DFT results

Calculations on an O atom (of a hydroxyl; neighbours Ga at 1.88 Å (which has 4 O), In at 2.18 Å (6 O); H at 0.997 Å; 1.0 Å from the defect) at interstitial H (charge +1; as a hydroxyl; nearest metals Ga at 2.3 Å, In at 2.5 Å, In at 2.8 Å, In at 3.1 Å and Zn at 3.2 Å) in a-InGaZnO4 (cooling rate 3 K/ps) with r2SCAN meta-GGA (remark: not checked against measurements; a learned potential made the glass; without the cell's charged background, about 0.2 eV higher per unit of positive charge; with the core hole its sign may differ) yield an initial-state O 1s binding-energy shift (relative to its element's mean in the defect-free film) of 0.58 eV and an initial-state O 1s binding-energy shift (relative to the same atom without the defect) of 0.68 eV.